Crystal & Symmetry & Case & Method & Remark & Result \\
\hline
α-cristobalite SiO$_{2}$(101) with a single-silanol surface concentration of 4.9 × 10¹⁴ cm⁻² & - & reaction O-AlMe2* + Me2NNH2 → O-AlMe(NHNMe2)* + CH4 (co-reactant's ligand exchange; following O-H* + AlMe3 → O-AlMe2* + CH4; the grafted Al is bonded to one O and one OH of the surface), simulation cell of area 1.63 nm² & HSE06-D3(BJ)//r²SCAN+rVV10 & r2SCAN+rVV10 missed its lab check on barriers & activation barrier (from the adsorbed state) 0.85 eV; transition-state energy (relative to the separated reactants) -0.36 eV; reverse barrier (from the adsorbed products) 0.60 eV \\
monoclinic hafnium dioxide & #14 & interstitial Cu adjacent to Sc incorporated on the Hf sublattice, charge -2, atom: O with 1 Cu at 2.00 Å, 2 Hf at 2.11 to 2.12 Å, 1 Sc at 2.12 Å and 1 O at 2.55 Å, 2.0 Å from the defect & r2SCAN meta-GGA & - & Bader charge of O (ground state) -1.27 e; change in the Bader charge of O (from the perfect crystal) 0.03 e \\